First-principles data

[r²SCAN+SOC] Cu₈Ag in R-3, (0001) surface plane, thickness t = 6.3 Å: E_vac − EF = 4.79 eV
[HSE06] Mn₂B in Fddd, (010) surface plane, thickness t = 3.5 Å: E_vac − EF = 3.46 eV
[PBEsol] W₂Nb in Cmmm, (100) surface plane, thickness t = 8.0 Å: E_vac − EF = 4.19 eV
[r²SCAN+SOC] TiPtAu in I4mm, (110) surface, 9.4 Å film: E_vac − EF = 4.79 eV
[PBEsol] Co₂Fe in C2/m, (001) surface plane, thickness t = 11.9 Å: E_vac − EF = 4.35 eV
[HSEsol] AlTi₃O in Cmcm, (110) surface plane, thickness t = 11.6 Å: E_vac − EF = 3.47 eV
[r²SCAN+rVV10] MnCrV₄ in P4/mmm, (110) surface plane, thickness t = 8.1 Å: E_vac − EF = 4.86 eV
[MVS] V4Pd5 in I4/mmm, (001) surface, 7.4 Å film: E_vac − EF = 4.32 eV
[r2SCAN] Fe₃S in I-4, (100) surface plane, thickness t = 8.9 Å (remark: doubtful): E_vac − EF = 4.40 eV
[r2SCAN] IrBa₃O₆, (010) thin film, thickness t ≈ 12 Å (ordered-cell indices), S substitution at the outermost O sites: E_vac − EF = 3.87 eV
[HSE03] ScLaP₂ in R-3m, (11-20) surface plane, thickness t = 11.9 Å: E_vac − EF = 3.71 eV
[EV93] In₃Se in R-3m, (10-10) surface plane, thickness t = 6.8 Å: E_vac − EF = 3.41 eV
[LDA] Co₃U₂Si in P6₃/mmc, (10-10) surface plane, thickness t = 4.4 Å: E_vac − EF = 3.75 eV
[PBEsol] Au5Cu in P-62m, (10-10) surface, 4.2 Å film (remark: doubtful): E_vac − EF = 5.38 eV
[MVS] W₂Ti in I4/mmm, (001) surface plane, thickness t = 9.5 Å: E_vac − EF = 3.97 eV
[HSE06] NiRu in P3m1, (11-20) surface plane, thickness t = 3.9 Å (remark: doubtful): E_vac − EF = 4.20 eV
[HSE06] Sn₃Pt₂RhLa₃ in P-62m, (10-10) surface plane, thickness t = 6.6 Å: E_vac − EF = 2.76 eV
[PBEsol] TiGe2 in P6222, (0001) surface, 11.3 Å film: E_vac − EF = 4.06 eV
[HSEsol] Al₂MnCr in P4mm, (110) surface plane, thickness t = 8.2 Å: E_vac − EF = 4.82 eV
[r²SCAN+SOC] CuAg₄ in I4/m, (110) surface plane, thickness t = 13.4 Å: E_vac − EF = 4.12 eV
[r2SCAN] ordered HfSb₀.₂₅As₀.₂₅P₀.₅ in P-6m2, (11-20) surface plane, thickness t = 7.4 Å: E_vac − EF = 4.07 eV
[HSE06] Ag₄Au, (10-11) thin film, ~10 Å thick ({733} of the parent cubic lattice), outermost Ag replaced by Cu: E_vac − EF = 4.37 eV
[optB86b-vdW] Pt2SnBi in P-6m2, (11-20) surface, 8.5 Å film: E_vac − EF = 4.59 eV
[r2SCAN] Zn₄Ag₃Rh in P4/mmm, (110) surface plane, thickness t = 4.3 Å: E_vac − EF = 4.40 eV